First-principles data

We ran r²SCAN on LaRhSi2Tc (I-4m2, tetragonal) and found that its shortest Rh–Si distance is 2.40 Å, its shortest Tc–Si distance is 2.40 Å and its shortest La–Tc distance is 3.28 Å.
When Na2Se4SmTb (P2/m, monoclinic) is calculated with r2SCAN+rVV10, the V/N is 25.7 A^3/atom.
When ThCoSn (P-62m) is calculated with r²SCAN, the plasma frequency ωp is 2.08 eV, the rms band velocity at the Fermi level is 3.63 ×10⁵ m/s, the ρλ is 44.6 ×10⁻¹⁶ Ω m², the lowest plasma frequency ωp is 1.57 eV, the largest principal value of ωp is 2.84 eV and the best-axis ρλ is 23.7 ×10⁻¹⁶ Ω m².
We ran r²SCAN on Rh3V2 (Immm, orthorhombic) and found that its average Bader charge of V is 1.15 e and its average Bader charge of Rh is -0.77 e.
When Gd2S3-type yttrium oxide is calculated with r²SCAN, the E_hull is 101 meV per atom, the E_coh per atom is 7.12 eV/atom and the crystallographic density Dx is 5.86 g/cm³. In the lab, Y2O3 (cubic, Ia-3) shows a cohesive energy of 7.2726 eV per atom (0 K) and a density of 5.03 g/cm³ (theoretical density).
We ran r²SCAN on Ca4PdPt (P4/mmm) and found that its average Bader charge of Ca is 1.26 e, its average Bader charge of Pd is -2.41 e and its average Bader charge of Pt is -2.62 e.
When Ba2EuO6Ta (R-3, rhombohedral) is calculated with r²SCAN, the V/N is 15.5 A^3/atom.
We ran r2SCAN+U on BMnO3 (C2/c, monoclinic) and found that its magnetic moment at the Mn site is 3.41 Bohr magnetons.
When CSe3V3 (P2_1/m, monoclinic) is calculated with r²SCAN, the main component Vzz of the EFG tensor at C is -0.94 ×10²¹ V/m² and the electric field gradient asymmetry η at the carbon nucleus is 0.40.
We ran r²SCAN on Co2Mn3 (R-3m, rhombohedral) and found that its average interband ε₂ between 800 and 2500 nm is 33.
We ran r2SCAN+U on nickel sulfate (Pmn2_1, orthorhombic) and found that its average atomic basin volume of nickel from Bader analysis is 9.2 Å3, its average atomic basin volume of sulfur from Bader analysis is 3.4 Å3 and its average atomic basin volume of oxygen from Bader analysis is 12.5 Å3.
When Am6O12Y (R-3, rhombohedral) is calculated with r²SCAN, the enthalpy of formation is -3.27 eV/atom.